Relaxed structures from a DFT study of Si on In's site next to a vacancy of In in InGaAs2 (P-4m2)

They can include metastable forms and reference structures, such as a clean host or a free molecule. Learned potentials proposed many of the starting structures, and made any amorphous part.

A periodic cell (As128Ga64In62Si, net moment 2 μB), relaxed in DD-r2SCAN (8% exact exchange):
255
Lattice="-16.578 0 11.8196 16.578 0 11.8196 0 16.578 -11.8196" pbc="T T T"
As 0.031 14.482 -10.226
As -2.075 16.567 -7.505
As 2.079 16.567 -7.51
In 0.002 8.299 -5.913
In -4.147 12.436 -5.907
In 0.032 12.458 -5.945
In -4.151 16.567 -5.906
In 0.001 16.573 -5.916
As 0 6.218 -4.318
As -4.161 10.366 -4.309
As 0.002 10.383 -4.332
As 4.144 10.375 -4.32
As -4.178 14.501 -4.301
As -0.01 14.505 -4.314
As 4.144 14.504 -4.319
As 8.298 14.505 -4.314
As -8.372 14.504 -4.237
Ga -2.077 6.22 -2.956
Ga 2.069 6.225 -2.958
Ga -2.079 10.372 -2.965
Ga 2.069 10.369 -2.961
Ga -2.093 14.504 -2.955
Ga 2.069 14.508 -2.958
Ga 6.218 14.508 -2.958
Ga -6.263 14.491 -2.939
As -2.078 8.295 -1.6
As 2.069 8.293 -1.596
As -6.327 12.427 -1.569
As -2.116 12.435 -1.589
As 2.06 12.436 -1.593
As 6.227 12.436 -1.593
As -6.274 16.572 -1.584
As -14.323 16.55 -1.443
As -10.545 16.55 -1.443
In -4.151 4.142 0.005
In -0.011 4.141 0.001
In -4.155 8.29 -0.003
In -0.007 8.291 -0.004
In 4.144 8.263 -0.003
In -8.498 12.43 -0.033
In -4.214 12.432 -0.002
In -0.026 12.436 -0.006
In 4.144 12.427 -0.004
In 8.314 12.436 -0.006
In -16.525 16.556 0.028
In -8.343 16.556 0.028
In -4.18 16.574 0
In 12.467 16.574 0
Si -12.434 16.504 0.07
As -12.434 14.445 1.278
As -4.154 2.066 1.6
As -0.013 2.067 1.591
As -8.293 6.221 1.594
As -4.154 6.217 1.6
As -0.009 6.215 1.589
As 4.144 6.171 1.583
As 8.297 6.215 1.589
As 4.144 10.346 1.587
As -12.434 10.386 1.587
As -8.302 10.373 1.584
As -4.148 10.363 1.596
As -0.006 10.364 1.589
As 8.294 10.364 1.589
As 12.436 10.363 1.596
As -8.322 14.482 1.594
As -4.155 14.503 1.596
As -0.007 14.507 1.591
As 4.144 14.507 1.587
As 8.295 14.507 1.591
As 12.443 14.503 1.596
Ga -14.394 14.576 2.834
Ga -10.474 14.576 2.834
Ga 2.07 2.017 2.92
Ga 2.067 6.201 2.941
Ga 6.221 6.201 2.941
Ga -14.505 10.406 2.947
Ga -10.363 10.406 2.947
Ga -6.226 10.368 2.946
Ga 2.069 10.359 2.948
Ga 6.219 10.359 2.948
Ga -6.235 14.495 2.944
Ga 2.07 14.503 2.948
Ga 6.217 14.503 2.948
Ga 14.523 14.495 2.944
Ga -6.229 2.064 2.969
Ga -2.083 2.066 2.961
Ga -10.364 6.235 2.953
Ga -6.228 6.213 2.966
Ga -2.078 6.219 2.958
Ga 10.366 6.219 2.958
Ga -2.071 10.37 2.962
Ga 10.359 10.37 2.962
Ga -2.074 14.504 2.96
Ga 10.362 14.504 2.96
As -6.234 4.134 4.334
As -2.077 4.142 4.315
As 2.093 4.109 4.271
As 6.195 4.109 4.271
As -10.371 8.312 4.309
As -6.22 8.295 4.314
As -2.069 8.294 4.319
As 2.068 8.275 4.296
As 6.22 8.275 4.296
As 10.357 8.294 4.32
As -6.22 12.433 4.317
As -2.059 12.442 4.333
As 2.07 12.434 4.311
As 6.217 12.434 4.311
As 10.347 12.442 4.333
As 14.508 12.433 4.317
As -14.478 12.503 4.26
As -10.39 12.503 4.26
As -10.369 16.567 4.31
As -6.215 16.567 4.314
As -2.053 16.568 4.338
As 10.341 16.568 4.338
In 4.144 0.005 5.91
In -12.434 4.149 5.912
In -8.311 4.121 5.938
In -4.149 4.14 5.914
In 0.016 4.127 5.883
In 4.144 4.131 5.897
In 8.272 4.127 5.883
In 12.437 4.14 5.914
In -12.434 8.298 5.913
In -8.292 8.299 5.907
In -4.144 8.296 5.91
In 0.011 8.297 5.913
In 4.144 8.272 5.882
In 8.277 8.297 5.913
In 12.432 8.296 5.91
In -12.434 12.439 5.887
In -4.143 12.436 5.913
In 4.144 12.42 5.906
In -8.322 12.458 5.874
In 0.02 12.452 5.94
In 8.267 12.452 5.94
In -8.291 16.573 5.904
In -4.139 16.567 5.913
In 0.027 16.554 5.944
In 8.261 16.554 5.944
As -12.434 2.067 7.505
As -4.159 2.065 7.507
As -0.002 2.069 7.499
As 4.144 2.071 7.508
As 8.29 2.069 7.499
As 12.446 2.065 7.507
As -12.434 6.22 7.505
As -8.29 6.218 7.501
As -4.143 6.218 7.501
As 0.007 6.204 7.483
As 4.144 6.206 7.486
As 8.281 6.204 7.483
As 12.431 6.218 7.501
As 4.144 10.332 7.467
As -8.292 10.383 7.488
As -4.129 10.366 7.51
As 0.025 10.369 7.515
As 8.263 10.369 7.515
As -4.113 14.501 7.518
As 4.144 14.511 7.483
As -8.335 2.041 7.553
As 0.082 14.504 7.583
Ga -14.45 2.053 8.926
Ga -10.418 2.053 8.926
Ga -6.233 2.063 8.874
Ga -2.08 2.071 8.862
Ga 2.069 2.074 8.865
Ga 6.219 2.074 8.865
Ga 10.367 2.071 8.862
Ga -10.359 6.225 8.862
Ga -6.213 6.22 8.864
Ga -2.064 6.216 8.856
Ga 2.074 6.217 8.852
Ga 6.214 6.217 8.852
Ga 10.352 6.216 8.856
Ga -10.359 10.369 8.859
Ga -6.212 10.372 8.855
Ga -2.046 10.367 8.869
Ga 2.111 10.418 8.881
Ga 6.177 10.418 8.881
Ga 10.334 10.368 8.869
Ga -6.197 14.504 8.865
Ga -2.027 14.491 8.881
Ga 2.183 14.408 8.969
Ga 6.105 14.408 8.969
As -2.097 0 10.226
As 2.065 0.002 10.226
As 6.223 0.002 10.226
As 10.385 0 10.226
As -6.212 4.143 10.224
As -2.072 4.145 10.222
As 2.071 4.149 10.222
As 6.216 4.149 10.222
As 10.359 4.145 10.222
As 14.5 4.143 10.224
As -14.513 4.151 10.23
As -10.356 4.151 10.23
As -10.359 8.293 10.223
As -6.212 8.295 10.22
As -2.06 8.287 10.223
As 2.069 8.297 10.194
As 6.219 8.297 10.194
As 10.348 8.287 10.223
As -6.174 12.435 10.23
As -2.016 16.572 10.236
As -1.963 12.427 10.25
As 2.434 12.376 10.35
As 5.853 12.376 10.35
In -0.015 0.001 11.815
In 4.144 0.008 11.815
In 8.303 0.001 11.815
In -12.434 4.099 11.799
In -8.279 4.141 11.821
In -4.139 4.142 11.825
In 0.001 4.148 11.819
In 8.287 4.148 11.819
In 4.144 4.171 11.817
In -8.283 8.291 11.816
In -4.135 8.29 11.817
In 0.019 8.295 11.816
In 4.144 8.338 11.77
In 8.269 8.295 11.816
In -4.076 12.432 11.817
In 0.208 12.43 11.787
As -12.434 1.906 13.28
As -8.277 2.067 13.41
As -4.136 2.066 13.42
As -0.001 2.073 13.412
As 4.144 2.088 13.41
As 8.288 2.073 13.412
As -4.136 6.217 13.419
As 0.003 6.221 13.414
As 4.144 6.262 13.406
As 0.012 10.373 13.404
Ga -10.36 2.017 14.74
Ga -6.207 2.066 14.78
Ga -2.061 2.064 14.788
Ga 2.072 2.078 14.77
Ga 6.216 2.078 14.771
Ga -2.062 6.213 14.786
Ga 2.074 6.235 14.773
Ga -2.064 10.368 14.766
As 2.07 0.002 16.129
As 6.218 0.002 16.129
As -6.213 4.142 16.134
As 2.075 4.152 16.135
As 6.213 4.152 16.135
As -2.07 8.295 16.134
As 2.081 8.312 16.129
As -2.056 4.134 16.154
In 4.144 0.001 17.716
In 0.021 4.121 17.758
As 0.045 2.041 19.373
Ga -2.057 2.063 20.693

A periodic cell (As128Ga64In62Si, charge -1, net moment 1 μB), relaxed in DD-r2SCAN (8% exact exchange):
255
Lattice="-16.578 0 11.8196 16.578 0 11.8196 0 16.578 -11.8196" pbc="T T T"
As 0.038 14.475 -10.226
As -2.072 16.564 -7.504
As 2.083 16.557 -7.515
In 0.052 12.453 -5.958
In -4.139 12.433 -5.911
In -4.149 16.565 -5.906
In 0.008 16.57 -5.917
As -0.002 6.22 -4.317
As -4.16 10.365 -4.309
As 0.004 10.381 -4.335
As 4.144 10.375 -4.33
As -4.176 14.497 -4.301
As -0.007 14.499 -4.318
As 4.144 14.503 -4.317
As 8.295 14.499 -4.318
As -8.364 14.51 -4.246
Ga -2.075 6.218 -2.955
Ga 2.069 6.222 -2.957
Ga -2.074 10.37 -2.968
Ga 2.073 10.368 -2.968
Ga -2.089 14.502 -2.957
Ga 2.07 14.51 -2.958
Ga 6.218 14.51 -2.958
Ga -6.263 14.485 -2.937
As -2.08 8.294 -1.599
As 2.069 8.294 -1.597
As -6.34 12.424 -1.564
As -2.119 12.433 -1.589
As 2.06 12.435 -1.594
As 6.228 12.435 -1.594
As -6.275 16.568 -1.582
As -2.097 16.576 -1.593
As 10.385 16.576 -1.593
As -14.322 16.553 -1.446
As -10.546 16.553 -1.446
In -4.153 4.143 0.005
In -0.011 4.138 0.004
In -4.159 8.291 -0.003
In -0.008 8.29 -0.005
In 4.144 8.266 -0.004
In -8.52 12.411 -0.024
In -4.221 12.429 -0.005
In -0.027 12.434 -0.008
In 4.144 12.428 -0.005
In 8.314 12.434 -0.008
In -16.52 16.548 0.03
In -8.348 16.548 0.03
In -4.181 16.572 0.001
In 12.468 16.572 0.001
Si -12.434 16.514 0.074
As -12.434 14.448 1.258
As -12.434 10.709 1.42
As -4.152 2.066 1.601
As -0.011 2.063 1.592
As -8.302 6.228 1.596
As -4.157 6.217 1.601
As -0.01 6.214 1.59
As 4.144 6.176 1.585
As 8.298 6.214 1.589
As 4.144 10.348 1.588
As -8.348 10.364 1.605
As -4.161 10.363 1.598
As -0.01 10.362 1.59
As 8.297 10.362 1.59
As 12.449 10.363 1.598
As -8.328 14.475 1.594
As -4.158 14.499 1.596
As -0.008 14.506 1.59
As 4.144 14.507 1.587
As 8.296 14.506 1.59
As 12.446 14.499 1.596
Ga -14.383 14.55 2.837
Ga -10.485 14.55 2.837
Ga 2.072 2.014 2.924
Ga 2.066 6.201 2.943
Ga 6.221 6.201 2.943
Ga -14.363 10.362 2.885
Ga -10.505 10.362 2.885
Ga -6.257 10.366 2.935
Ga 2.067 10.357 2.949
Ga 6.221 10.357 2.949
Ga -6.243 14.49 2.943
Ga 2.07 14.5 2.949
Ga 6.218 14.5 2.949
Ga 14.531 14.49 2.943
Ga -6.228 2.066 2.968
Ga -2.081 2.065 2.964
Ga -10.379 6.232 2.963
Ga -6.238 6.215 2.963
Ga -2.081 6.219 2.958
Ga 10.369 6.219 2.958
Ga -2.079 10.369 2.96
Ga 10.367 10.369 2.96
Ga -2.077 14.502 2.959
Ga 10.365 14.502 2.959
As -14.471 12.469 4.243
As -10.397 12.469 4.243
As -6.235 4.136 4.334
As -2.074 4.142 4.319
As 2.093 4.108 4.274
As 6.194 4.108 4.274
As -10.374 8.307 4.308
As -6.226 8.296 4.313
As -2.07 8.294 4.321
As 2.067 8.274 4.299
As 6.22 8.274 4.299
As 10.358 8.294 4.321
As -6.228 12.429 4.316
As -2.061 12.44 4.334
As 2.07 12.431 4.312
As 6.218 12.431 4.312
As 10.349 12.44 4.334
As 14.516 12.429 4.316
As -10.373 16.557 4.305
As -6.218 16.564 4.315
As -2.057 16.569 4.334
As 10.345 16.569 4.334
In 4.144 0.004 5.911
In -12.434 4.149 5.913
In -8.313 4.121 5.94
In -4.15 4.141 5.914
In 0.019 4.133 5.891
In 4.144 4.137 5.904
In 8.269 4.133 5.891
In 12.438 4.141 5.914
In -16.562 8.297 5.899
In -12.434 8.287 5.906
In -8.307 8.297 5.899
In -4.15 8.296 5.907
In 0.009 8.298 5.918
In 4.144 8.274 5.887
In 8.278 8.298 5.918
In 12.438 8.296 5.907
In -12.434 12.447 5.873
In -4.151 12.433 5.909
In 0.019 12.447 5.943
In 4.144 12.419 5.91
In 8.269 12.447 5.943
In -8.342 12.453 5.862
In -8.298 16.57 5.902
In -4.142 16.565 5.914
In 0.022 16.557 5.938
In 8.266 16.557 5.938
As -12.434 2.067 7.506
As -4.158 2.064 7.508
As 0 2.068 7.5
As 4.144 2.072 7.509
As 8.288 2.068 7.5
As 12.446 2.064 7.508
As -12.434 6.218 7.511
As -8.288 6.22 7.503
As -4.143 6.219 7.501
As 0.015 6.21 7.493
As 4.144 6.211 7.493
As 8.273 6.21 7.493
As 12.431 6.219 7.501
As 4.144 10.333 7.471
As -8.294 10.381 7.484
As -4.13 10.365 7.51
As 0.029 10.367 7.521
As 8.258 10.367 7.521
As -4.114 14.497 7.518
As 4.144 14.519 7.474
As -8.334 2.041 7.554
As 0.074 14.51 7.573
Ga -14.45 2.051 8.928
Ga -10.418 2.05 8.929
Ga -6.234 2.059 8.875
Ga -2.078 2.071 8.863
Ga 2.07 2.08 8.87
Ga 6.217 2.08 8.87
Ga 10.366 2.071 8.863
Ga -10.359 6.222 8.863
Ga -6.215 6.218 8.864
Ga -2.063 6.219 8.857
Ga 2.082 6.24 8.876
Ga 6.206 6.24 8.876
Ga 10.35 6.219 8.857
Ga -10.364 10.368 8.851
Ga -6.216 10.37 8.851
Ga -2.045 10.367 8.871
Ga 2.116 10.408 8.898
Ga 6.173 10.409 8.899
Ga 10.333 10.367 8.871
Ga -6.201 14.502 8.862
Ga -2.028 14.486 8.882
Ga 2.176 14.41 8.955
Ga 6.112 14.409 8.955
As 2.065 0.004 10.228
As 6.223 0.004 10.228
As -6.211 4.141 10.226
As -2.069 4.146 10.223
As 10.357 4.146 10.223
As 14.499 4.141 10.226
As -14.514 4.15 10.232
As -10.354 4.15 10.232
As 2.075 4.154 10.226
As 6.213 4.155 10.226
As -10.359 8.294 10.222
As -6.21 8.294 10.22
As -2.054 8.287 10.226
As 2.112 8.304 10.233
As 6.176 8.304 10.232
As 10.342 8.287 10.226
As -6.172 12.433 10.23
As -2.015 16.568 10.238
As -1.95 12.424 10.255
As 2.44 12.395 10.332
As 5.846 12.395 10.333
In -0.015 0.002 11.816
In 4.144 0.013 11.82
In 8.303 0.002 11.816
In -12.434 4.106 11.8
In -8.279 4.138 11.823
In -4.137 4.143 11.825
In 0.004 4.157 11.823
In 4.144 4.193 11.828
In 8.284 4.157 11.823
In -8.282 8.29 11.814
In -4.131 8.291 11.817
In 0.034 8.308 11.814
In 8.254 8.308 11.814
In -4.069 12.429 11.814
In 0.229 12.411 11.797
In 4.144 8.471 11.915
As -12.434 1.918 13.282
As -8.279 2.063 13.412
As -4.138 2.066 13.42
As -0.001 2.076 13.411
As 4.144 2.094 13.407
As 8.289 2.076 13.411
As -4.133 6.217 13.42
As 0.012 6.228 13.415
As 4.144 6.279 13.403
As 0.057 10.364 13.425
Ga -10.362 2.014 14.743
Ga -6.21 2.065 14.783
Ga -2.063 2.066 14.787
Ga 2.073 2.077 14.771
Ga 6.215 2.077 14.771
Ga -2.053 6.215 14.783
Ga 2.089 6.232 14.782
Ga -2.034 10.366 14.755
As 2.068 0 16.126
As 6.22 0 16.126
As -6.216 4.142 16.138
As 2.073 4.144 16.137
As 6.214 4.144 16.137
As -2.064 8.296 16.133
As 2.083 8.307 16.128
As -2.055 4.136 16.154
In 4.144 0.004 17.711
In 0.022 4.121 17.76
As 0.044 2.041 19.373
Ga -2.057 2.059 20.695

A periodic cell (As128Ga64In62Si, charge -2), relaxed in DD-r2SCAN (8% exact exchange):
255
Lattice="-16.578 0 11.8196 16.578 0 11.8196 0 16.578 -11.8196" pbc="T T T"
As -0.042 14.851 -10.435
Ga 1.906 14.573 -8.998
Ga -1.959 14.509 -8.945
In 0.013 12.445 -5.95
In -0.001 8.279 -5.904
In -4.13 12.439 -5.921
In 4.117 12.451 -5.942
As -0.004 6.208 -4.309
As -4.142 10.364 -4.319
As 0.006 10.373 -4.332
As 4.137 10.376 -4.332
As -8.324 14.528 -4.276
As -4.153 14.51 -4.316
As -0.003 14.508 -4.329
As 4.138 14.51 -4.323
As 8.287 14.509 -4.318
Ga -2.066 10.355 -2.96
Ga 2.068 10.357 -2.959
Ga 6.209 10.37 -2.966
Ga -6.224 14.504 -2.954
Ga -2.074 14.503 -2.963
Ga 2.063 14.506 -2.963
Ga 6.212 14.511 -2.962
Ga 10.375 14.524 -2.958
Ga -2.07 6.176 -2.927
Ga 2.059 6.188 -2.935
As -2.071 8.28 -1.597
As 2.066 8.282 -1.595
As -6.216 12.428 -1.594
As -2.07 12.431 -1.595
As 2.071 12.432 -1.595
As 6.216 12.437 -1.596
In -4.141 8.276 0.006
In -0.005 8.255 0.008
In 4.136 8.253 0.002
In 8.287 8.296 -0.002
In -8.292 12.426 -0.005
In -4.141 12.43 0.003
In 0 12.426 0.006
In 4.144 12.422 0.001
In 8.297 12.442 -0.004
In 12.46 12.467 0.001
In -0.023 3.979 0.097
As -0.042 1.726 1.385
As -12.473 14.686 1.448
As -4.115 2.042 1.592
As -8.29 6.21 1.597
As -4.144 6.2 1.596
As -0.009 6.169 1.579
As 4.132 6.16 1.584
As 8.286 6.22 1.594
As -0.001 10.347 1.595
As 4.141 10.341 1.594
As -12.446 10.418 1.584
As -8.292 10.358 1.594
As -4.138 10.359 1.6
As 8.288 10.368 1.597
As 12.434 10.378 1.596
As -8.283 14.5 1.59
As -4.138 14.505 1.599
As 0.002 14.504 1.598
As 4.146 14.501 1.593
As 8.299 14.51 1.595
As 12.463 14.536 1.592
Ga 1.906 2.004 2.822
Ga -6.183 2.063 2.936
Ga -1.959 2.069 2.875
Ga 2.049 6.191 2.949
Ga 6.202 6.199 2.943
Ga -10.376 10.379 2.943
Ga 10.395 14.515 2.936
Ga -10.395 14.562 2.882
Ga -10.363 6.22 2.957
Ga -6.213 6.206 2.961
Ga -2.065 6.209 2.96
Ga 10.363 6.216 2.956
Ga -6.215 10.361 2.956
Ga -2.064 10.373 2.974
Ga 2.068 10.358 2.963
Ga 6.215 10.358 2.957
Ga 10.365 10.372 2.961
Ga 14.513 10.369 2.96
Ga -6.212 14.505 2.959
Ga -2.065 14.512 2.975
Ga 2.076 14.509 2.964
Ga 6.224 14.507 2.951
As 2.078 4.084 4.246
As -14.5 12.494 4.246
As -2.078 0 4.286
As 2.06 0 4.287
As -6.223 4.129 4.325
As -2.069 4.129 4.297
As 6.184 4.099 4.264
As -10.37 8.302 4.311
As -6.216 8.287 4.317
As -2.072 8.292 4.318
As 2.068 8.275 4.31
As 6.208 8.276 4.311
As 10.362 8.291 4.317
As -6.213 12.434 4.32
As -2.053 12.446 4.344
As 2.066 12.435 4.326
As 6.211 12.435 4.322
As 10.355 12.449 4.325
As 14.509 12.449 4.297
As -10.394 12.479 4.264
In -8.287 0 5.911
In -4.12 0 5.891
In -0.017 0 5.875
In 4.11 0 5.888
In -12.44 4.133 5.926
In -8.298 4.125 5.927
In -4.13 4.139 5.899
In 0.013 4.133 5.869
In 4.117 4.127 5.878
In 8.262 4.12 5.878
In 12.439 4.124 5.929
In -12.443 8.288 5.91
In -8.293 8.294 5.905
In -4.142 8.298 5.917
In -0.001 8.299 5.915
In 4.135 8.29 5.91
In 8.285 8.283 5.905
In 12.436 8.28 5.917
In 4.138 12.445 5.926
In -8.316 12.458 5.878
In -4.139 12.453 5.929
In 8.28 12.453 5.927
In 0.019 12.486 5.969
As -8.324 2.049 7.544
As -12.459 2.063 7.529
As -4.153 2.068 7.503
As -0.003 2.07 7.491
As 4.138 2.068 7.496
As 8.287 2.069 7.502
As 12.456 2.063 7.526
As -12.444 6.216 7.509
As -8.29 6.218 7.501
As -4.142 6.214 7.501
As 0.006 6.205 7.487
As 4.137 6.202 7.488
As 8.278 6.199 7.485
As 12.436 6.209 7.511
As -8.3 10.379 7.485
As -4.142 10.369 7.511
As -0.004 10.37 7.51
As 4.134 10.362 7.509
As 8.288 10.36 7.501
As -4.122 14.514 7.526
As 4.119 14.514 7.529
As 0.035 14.538 7.588
Ga -10.418 2.071 8.9
Ga -6.224 2.074 8.866
Ga -2.074 2.075 8.857
Ga 2.063 2.072 8.857
Ga 6.212 2.067 8.858
Ga 10.376 2.054 8.862
Ga -10.366 6.223 8.859
Ga -6.213 6.226 8.863
Ga -2.066 6.222 8.86
Ga 2.068 6.221 8.861
Ga 6.209 6.207 8.854
Ga 10.357 6.195 8.859
Ga -6.221 10.383 8.859
Ga -2.07 10.402 8.892
Ga 2.059 10.39 8.885
Ga 6.212 10.355 8.859
Ga 10.365 10.352 8.863
Ga 6.16 14.507 8.9
Ga -14.468 1.96 9.007
Ga -2.065 14.638 8.961
Ga 2.109 14.618 9.007
As -6.255 0 10.231
As -2.085 0 10.224
As 2.071 0 10.226
As 6.236 0 10.229
As 10.43 0 10.244
As -14.556 4.124 10.243
As -6.216 4.15 10.226
As -2.07 4.147 10.225
As 2.071 4.146 10.224
As 6.216 4.141 10.224
As 10.37 4.133 10.226
As 14.529 4.106 10.231
As -10.37 4.156 10.231
As -10.367 8.295 10.222
As -6.218 8.301 10.222
As -2.071 8.298 10.222
As 2.066 8.296 10.224
As 6.211 8.282 10.222
As 10.36 8.277 10.222
As -6.208 12.445 10.226
As 6.208 12.422 10.231
As -2.049 12.472 10.231
As 2.022 12.454 10.243
As -10.517 0 10.361
As -14.57 0 10.572
In 12.626 0 11.743
Si -12.502 0 11.753
In -8.327 0 11.838
In -4.164 0 11.821
In -0.006 0 11.821
In 4.154 0 11.816
In 8.337 0 11.809
In -12.47 4.084 11.787
In -4.141 4.148 11.823
In 8.297 4.136 11.815
In 12.46 4.11 11.821
In -8.292 4.152 11.815
In 0 4.152 11.825
In 4.144 4.156 11.821
In -4.141 8.302 11.825
In -0.005 8.323 11.828
In 4.136 8.325 11.822
In 8.287 8.281 11.817
In 4.108 12.494 11.787
In -0.023 12.599 11.917
As -12.473 1.892 13.268
As -8.283 2.078 13.409
As -4.138 2.072 13.418
As 0.002 2.074 13.418
As 4.146 2.076 13.413
As 8.299 2.068 13.415
As -4.138 6.219 13.42
As -0.001 6.231 13.414
As 4.141 6.237 13.413
As -0.009 10.409 13.398
Ga -10.395 2.016 14.701
Ga -6.212 2.072 14.779
Ga -2.065 2.065 14.794
Ga 2.076 2.069 14.784
Ga 6.224 2.071 14.771
Ga -2.064 6.205 14.794
Ga 2.068 6.22 14.783
Ga 2.049 10.387 14.769
As -10.374 0 16.127
As -6.213 0 16.136
As 2.069 0 16.148
As 6.214 0 16.138
As 10.362 0 16.14
As -6.213 4.144 16.139
As 2.067 4.143 16.145
As 6.211 4.143 16.142
As -2.072 8.286 16.137
As 2.068 8.302 16.129
As -2.059 0 16.162
As -2.054 4.131 16.163
In -8.295 0 17.722
In -4.146 0 17.75
In 4.147 0 17.744
In 0.013 0 17.782
In 0.019 4.091 17.788
As 0.035 2.039 19.408
Ga -2.065 1.94 20.781
As -1.717 0 22.231
